DFT results

When 3R-tantalum disulphide (R3m, No. 160) is calculated with optB88-vdW, the density of states within about 0.2 eV of the Fermi level is 0.771 states/eV per atom and the mean Fermi velocity is 2.587 10⁵ m/s.

When the (001) surface plane of Ta-Nb compound TaNb2 (Fmmm, No. 69) (14.0 Å slab) is calculated with PBE, the density of states within about 0.2 eV of the Fermi level is 1.349 states/eV per atom.

We ran PBEsol on the (110) surface plane of Mn-Co-Pt-Ni compound MnCoPtNi (Pmm2, No. 25) (4.3 Å slab) and found that its density of states within about 0.2 eV of the Fermi level is 1.301 states/eV per atom and its largest spin moment on one atom is 3.545 μB.

We ran r2SCAN on the (100) surface of Ti2Mo2CN3 (Imm2) (7.2 Å film) and found that its density of states within about 0.2 eV of the Fermi level is 0.470 states/eV per atom.

When the cesium cadmium arsenide CsCd4As3 (R-3m, No. 166) is calculated with r2SCAN, the density of states within about 0.2 eV of the Fermi level is 0.035 states/eV per atom.

We ran PBE on the (100) surface plane of WGeSi (C2/m, No. 12) (8.3 Å slab) and found that its density of states within about 0.2 eV of the Fermi level is 0.524 states/eV per atom.

We ran PBE on the (001) surface plane of tantalum vanadium carbide Ta2VC3 (Immm, No. 71) (18.6 Å slab) and found that its density of states within about 0.2 eV of the Fermi level is 0.516 states/eV per atom.

We ran LDA on the (010) surface plane of ordered W0.5Mo0.5 (Cmmm, No. 65) (11.1 Å slab) and found that its density of states within about 0.2 eV of the Fermi level is 0.799 states/eV per atom.

We ran PBEsol on L10-ordered MnGa and found that its density of states within about 0.2 eV of the Fermi level is 0.462 states/eV per atom, its mean Fermi velocity is 5.264 10⁵ m/s, its spin polarisation near the Fermi level is -26.39 % and its largest spin moment on one atom is 2.374 μB.

We ran PBE on RuIr (R-3m) and found that its density of states within about 0.2 eV of the Fermi level is 0.934 states/eV per atom and its mean Fermi velocity is 6.783 10⁵ m/s.

We ran PBE on the (110) surface plane of Fe-Pt-Pd compound Fe2PtPd (Pmmm, No. 47) (8.7 Å slab) and found that its density of states within about 0.2 eV of the Fermi level is 0.867 states/eV per atom, its spin polarisation near the Fermi level is -62.95 % and its largest spin moment on one atom is 3.074 μB.

When the (110) surface plane of In-Sn compound InSn (P4/mmm, No. 123) (9.4 Å slab) is calculated with PBEsol, the density of states within about 0.2 eV of the Fermi level is 0.597 states/eV per atom.

We ran PBEsol on the (0001) surface plane of Mn-Sn compound Mn3Sn (P6_3/mmc, No. 194) (8.5 Å slab) and found that its density of states within about 0.2 eV of the Fermi level is 1.130 states/eV per atom, its spin polarisation near the Fermi level is -3.87 % and its largest spin moment on one atom is 2.619 μB.

We ran PBEsol on the (010) surface plane of Fe-Co compound Fe2Co (Fmmm, No. 69) (6.0 Å slab) and found that its density of states within about 0.2 eV of the Fermi level is 0.881 states/eV per atom, its spin polarisation near the Fermi level is -52.59 % and its largest spin moment on one atom is 2.653 μB.

When the (100) surface plane of strontium copper germanide SrCu2Ge2 (I4/mmm, No. 139) (6.3 Å slab) is calculated with optB88-vdW (remark: doubtful), the density of states within about 0.2 eV of the Fermi level is 0.519 states/eV per atom.

When the (11-20) surface plane of ordered Hf0.5Ti0.5C (R-3m, No. 166) (9.4 Å slab) is calculated with LDA, the density of states within about 0.2 eV of the Fermi level is 0.371 states/eV per atom.

We ran PBE on the (110) surface of Fe3CoB2 (Fmm2) (7.2 Å film) and found that its density of states within about 0.2 eV of the Fermi level is 0.769 states/eV per atom, its spin polarisation near the Fermi level is -37.75 % and its largest spin moment on one atom is 2.568 μB.

When the (11-20) surface plane of La-Y compound LaY (R3m, No. 160) (3.7 Å slab) is calculated with PBEsol, the density of states within about 0.2 eV of the Fermi level is 2.546 states/eV per atom.

When a (110) thin film of elemental iron (Fe) (roughly 10 angstroms thick) is calculated with PBE, the density of states within about 0.2 eV of the Fermi level is 1.158 states/eV per atom, the spin polarisation near the Fermi level is 13.56 % and the largest spin moment on one atom is 2.515 μB.

We ran PBE on the (111) surface plane of fluorite-type cobalt disilicide (6.2 Å slab) and found that its density of states within about 0.2 eV of the Fermi level is 0.569 states/eV per atom.

When a 2D sheet of germanium(IV) selenide (GeSe2) (P-3m1, No. 164) (2-layer-thick film) is calculated with r2SCAN, the density of states within about 0.2 eV of the Fermi level is 0.157 states/eV per atom.

We ran rev-vdW-DF2 on Cr2SbBr2I (Pmm2, No. 25) (remark: doubtful) and found that its density of states within about 0.2 eV of the Fermi level is 0.526 states/eV per atom.

We ran PBEsol on the (010) surface plane of Ru-Rh-Co-Al compound RuRhCoAl3 (Amm2, No. 38) (10.3 Å slab) and found that its density of states within about 0.2 eV of the Fermi level is 0.531 states/eV per atom.

When a (111) thin film of elemental chromium (Cr) (about 11 Å thick, with iron in place of the outermost chromium) is calculated with rVV10 (remark: doubtful), the density of states within about 0.2 eV of the Fermi level is 0.983 states/eV per atom, the spin polarisation near the Fermi level is -8.10 % and the largest spin moment on one atom is 2.051 μB.

When the (010) surface plane of ordered NiGe0.5Si0.5 (Pmc2_1, No. 26) (16.8 Å slab) is calculated with PBEsol, the density of states within about 0.2 eV of the Fermi level is 0.426 states/eV per atom.

We ran PBEsol on the palladium selenide Pd4Se (P-42_1c, No. 114) and found that its density of states within about 0.2 eV of the Fermi level is 0.457 states/eV per atom.

When a (100) thin film of nickel monogermanide (NiGe) (about 8 Å thick, with silicon in place of the outermost germanium) is calculated with r2SCAN, the density of states within about 0.2 eV of the Fermi level is 0.469 states/eV per atom.

When the (110) surface plane of bcc molybdenum (13.4 Å slab) is calculated with revPBE, the density of states within about 0.2 eV of the Fermi level is 0.824 states/eV per atom.

When the tantalum tin selenide TaSnSe4 (P2/m, No. 10) is calculated with LDA, the density of states within about 0.2 eV of the Fermi level is 0.403 states/eV per atom.

When the (001) surface plane of MnP-type molybdenum monoarsenide (12.8 Å slab) is calculated with PBE, the density of states within about 0.2 eV of the Fermi level is 0.753 states/eV per atom.

We ran PBE+D3(BJ) on a 2D sheet of TiSSe (P3m1, No. 156) (3-layer-thick film) and found that its density of states within about 0.2 eV of the Fermi level is 0.239 states/eV per atom.

When the (110) surface plane of Cr-In compound Cr2In (I4/mmm, No. 139) (4.3 Å slab) is calculated with LDA, the density of states within about 0.2 eV of the Fermi level is 0.984 states/eV per atom.